Simulation summary

a-HfO₂ (6.7 OH/nm²), surface Hf atom (bonded to 6 O, and to O of the adsorbate; 3.2 Å below the adsorbate-free surface's top heavy atom) beside intact adsorbed SiMe3(OMe), coverage 0.84 per nm² | HSE06 ΔSCF on r2SCAN+rVV10 geometries (remark: its lab check passed, but had no case like this; one small patch, and a learned potential made the glass; less sure for a transition metal in a compound) | Hf 4f7/2 CLS relative to the substrate component: 0.30 eV
clean Mo(110) surface, Hf atom (bonded to 4 Cl, and to 4 Mo of the surface) of intact adsorbed HfCl4, coverage 0.89 per nm² | RPBE ΔSCF on r2SCAN+rVV10 geometries (remark: not checked against measurements; less sure for a transition metal in a compound) | hafnium 4f7/2 core-electron binding energy shift (ΔCEBE) from Hf bonded to 4 Cl in gaseous HfCl₄, after addition of the work function of the surface without adsorbate: -4.34 eV
α-cristobalite SiO₂(101) slab with single (Q3) silanols at a coverage of 4.9 nm⁻², Hf atom (in C6H18HfN3; bonded to 3 N, and to 2 O of the surface) of the adsorbed product of the step O-H* + HfCp(NMe2)3 → O-Hf(NMe2)3* + CpH, coverage 0.61 per nm² | r2SCAN ΔSCF on r2SCAN+rVV10 geometries (remark: not checked against measurements; the product may have lower forms; less sure for a transition metal in a compound) | Hf 4f7/2 BE shift vs. Hf bound to 3 N and 5 C in CpHf(NMe2)3 vapor: 0.58 eV | initial-state part of the Hf 4f7/2 shift (relative to Hf bonded to 3 N and 5 C in gaseous HfCp(NMe2)3): 0.87 eV | final-state (screening) part of the Hf 4f7/2 shift (relative to Hf bonded to 3 N and 5 C in gaseous HfCp(NMe2)3): -0.29 eV
β-Si₃N₄(0001) surface with 6.0 NH₂ and 6.0 NH groups per nm², Hf atom (in C3H12HfN3; bonded to 3 N, and to 2 N of the surface) of the adsorbed product of the step N-Hf(NH2)(NEtMe)2* + NH3 → N-Hf(NH2)2(NEtMe)* + HNEtMe (earlier: Hf(NEtMe)4 binds at N-H and loses NEtMe as HNEtMe, then NH3 replaces the grafted group's NEtMe with NH2, releasing HNEtMe), coverage 0.67 per nm² | PBEsol ΔSCF on r2SCAN+rVV10 geometries (remark: not checked against measurements; the product may have lower forms; less sure for a transition metal in a compound) | chemical shift of the Hf 4f7/2 binding energy relative to hafnium bonded to 4 nitrogen atoms in gaseous tetrakis(ethylmethylamido)hafnium: -0.79 eV
(111) face of TiN with NH filling all positions of the missing next nitrogen layer, Hf atom (in Cl3Hf; bonded to 3 Cl, and to 3 N of the surface) of the adsorbed product of the step N-H* + HfCl4 → N-HfCl3* + HCl, coverage 1.08 per nm² | RPBE ΔSCF on r2SCAN+rVV10 geometries (remark: not checked against measurements; an idealized termination; the product may have lower forms; less sure for a transition metal in a compound) | hafnium 4f7/2 core-electron binding energy shift (ΔCEBE) from Hf bonded to 4 Cl in gaseous HfCl₄, after addition of the work function of the surface without adsorbate: -5.58 eV